DFT results

formula  space group  system  functional  remark  result
hexagonal Ca3Ag3As2P  P-62c  -  GGA-PBE  doubtful: it includes the strain energy of another functional's geometry  formation enthalpy -0.8 eV/atom
orthorhombic ZrTiNbN3  Imm2  Zr(Ti)^{0}, 30-atom supercell, elemental reference states  GGA-PBEsol  -  energy of formation 0.0 eV
monoclinic Ga8Se7S  Cm  -  PBE+D3(BJ)  -  hole effective mass (harmonic mean over directions) 0.226 mₑ
Cd3SSeTe  P3m1  under -1.5% of biaxial strain in the (0001) plane (on the ordered crystal's own axes)  GGA-PBEsol  -  a 4.270 Å; cell parameter along the c axis 10.80 Å